When a-Si0.8Ga0.2O1.9/4H-SiC is calculated with r2SCAN with hybrid band edges (remark: a learned potential made the glass), the valence band offset (barrier for holes from 4H-SiC into Si0.8Ga0.2O1.9) is 3.051 eV. We ran r2SCAN with HSE06 band edges on crystalline Os on amorphous HfO2 with 4.5 O/nm² between them (remark: a learned potential made the glass; doubtful) and found that its hole barrier height is 2.865 eV. When single-layer BiOCl contacted by NiSi2(111) is calculated with r2SCAN+rVV10 with HSE06 band edges (remark: this method failed a lab check: a barrier's change between two contacts, against spectra), the hole barrier height is 3.628 eV. When a film of largely disordered AuTl on a-HfO2, with 2 interfacial O atoms per nm² is calculated with r2SCAN with HSE06 band edges (remark: a learned potential made the glass; doubtful), the hole barrier height is 3.30 eV. When a film of largely disordered AuCr on a-HfO2, with 2 interfacial O atoms per nm² is calculated with r2SCAN with HSE06 band edges (remark: a learned potential made the glass; doubtful), the hole barrier height is 3.377 eV. When a film of largely disordered Ba3Lu on a-ZrO2, with 4.5 interfacial O atoms per nm² is calculated with r2SCAN with HSE06 band edges (remark: a learned potential made the glass; doubtful), the hole barrier height is 4.412 eV. When Sr3Nb on amorphous HfO2 is calculated with r2SCAN with HSE06 band edges (remark: a learned potential made the glass; doubtful), the hole barrier height is 4.616 eV. We ran r2SCAN with HSE06 band edges on a film of largely disordered PdSc on a-HfSiO4 (remark: a learned potential made the glass; doubtful) and found that its hole barrier height is 4.939 eV. We ran r2SCAN with HSE06 band edges on a film of crystalline Nb3ZrN4 on a-ZrO2 (remark: a learned potential made the glass; doubtful) and found that its hole barrier height is 4.191 eV. When largely disordered Pt3Y on amorphous HfO2 with 4.5 O/nm² between them is calculated with r2SCAN with HSE06 band edges (remark: a learned potential made the glass; doubtful), the hole barrier height is 2.968 eV. We ran r2SCAN with hybrid band edges on a-Si0.5Y0.5O1.27N0.32/GaN (remark: a learned potential made the glass) and found that its valence band offset (barrier for holes from GaN into Si0.5Y0.5O1.27N0.32) is 0.386 eV. When a film of Pd3Ag on a-SiO2 is calculated with r2SCAN with HSE06 band edges (remark: a learned potential made the glass; doubtful), the hole barrier height is 4.641 eV.